Within RPBE//rev-vdW-DF2, the reaction Ir(hfac)(CO)2* + H* → Ir(CO)2* + Hhfac* on Ir(100) (Hhfac: hexafluoroacetylacetone (enol), hfac: hexafluoroacetylacetonate) (remark: this method puts whole depositions too far uphill) is found to have an energy of reaction with all species adsorbed separately of -0.65 eV.

Within rev-vdW-DF2, the reaction Al(EtCp)* → Al* + (EtCp)* on Al-terminated NiAl(100) (remark: this method puts whole depositions too far uphill; an adsorbate's ring lies on the surface, and has nearly left its metal) is found to have an energy of reaction with all species adsorbed separately of -1.07 eV.

the surface reaction HCOOH_ads → HCOO_ads + H_ads on Rh(111) with 3.0 × 10¹⁴ cm⁻² of preadsorbed CH2CHCH2 (1.01 nm² cell) was studied in rev-vdW-DF2 (remark: not checked against measurements), where its energy of reaction with all species adsorbed separately equals -0.79 eV.

Within rev-vdW-DF2, the reaction H2O* → OH* + H* on Al/Cu-terminated η2-CuAl(001) (axes b < c < a) (remark: not checked against measurements) is found to have an energy of reaction with all species adsorbed separately of -0.88 eV.

the reaction MoH2Cp2* → MoHCp2* + H* on Mo(111) was studied in RPBE//rev-vdW-DF2 (remark: this method puts whole depositions too far uphill; an adsorbate's ring lies on the surface, and has nearly left its metal), where its energy of reaction with all species adsorbed separately equals -0.24 eV.

the reaction CNH2* → NH2* + C* on Si-terminated HfSi(210) (axes b < c < a) was studied in RPBE//rev-vdW-DF2 (remark: not checked against measurements; the surface itself rearranges), where its energy of reaction with all species adsorbed separately equals 0.26 eV.